α-cristobalite SiO2(101) with 4.9 NH2 per nm², gain peak (mostly the antisymmetric N-H stretch of weakly hydrogen-bonded NH2 bonded to Hf and Si) in the infrared difference spectrum (after less before, reacting groups only, field normal to the surface, 20 cm-1 line width) of the step N-H* + HfCl4 → N-HfCl3* + HCl, 1.6 nm² cell; r²SCAN+rVV10 (remark: such values missed their lab check in r2SCAN+rVV10; one of several forms of this termination; the product may have lower forms); harmonic wavenumber 3476 cm^-1